Simulation summary

TiTaSi4 (Amm2) | r²SCAN+SOC | density of states within about 0.4 eV of the Fermi level 0.378 states/eV per atom
Al2BIn2P5 (No. 8) | HSE06@PBE | computed band gap 1.5 eV
anti-PbCl2-type caesium selenide, neutral Cs vacancy (3-fold site), 24-atom supercell | HSE06 | computed widest gap near the Fermi level 2.695 eV | computed gap between filled and empty levels 0.229 eV | net spin moment of the cell 1 μB | largest spin moment on one atom 0.092 μB
Be2Cd2Mg3S8Zn (No. 3) | HSE06@PBE | computed band gap 3.6 eV
(11-20) MoN2Nb surface (No. 194), t_film = 4.4 Å | PBE | surface energy 2.6 J/m2
(111) cubic rubidium selenide surface, t_film = 13.8 Å | MACE-MPA-0 (machine-learned potential) | surface energy 0.1 J/m2
(110) B2 nickel monoaluminide surface, t_film = 10.0 Å | LDA (remark: doubtful: the k-mesh, or the interpolation on it, may be too coarse) | density of states within about 0.2 eV of the Fermi level 0.475 states/eV per atom
(001) GeN2OSi surface (No. 4), t_film = 19.2 Å | PBEsol | mean distance to the nearest neighbour 1.700 Å | distance between the film's outermost nuclei 17.59 Å | shortest distance between two atoms 1.635 Å
CdPbSeTe (No. 160), Sb atom occupying a Te lattice site, (0001) biaxial strain ε∥ = +3% (ordered-cell indexing), 1 of 7 sublattice sites | PET-OMat-S (machine-learned potential) | substitution energy 1.2 eV
tetragonal tungsten disilicide, As atom occupying a Si lattice site, on 1 of 18 sublattice sites | LDA | lattice constant a 3.196 Å | lattice constant c 7.804 Å | mean distance from the doped site to its 10 nearest neighbours 2.632 Å | change in volume per atom 0.886 %
IrPt2 (Immm), (001) surface, 12.5 Å film | PBE | density of states within about 0.2 eV of the Fermi level 1.848 states/eV per atom
diaspore (HAlO2) (Pnma), (010) surface, 7.1 Å film | PBE | ionization energy 6.5 eV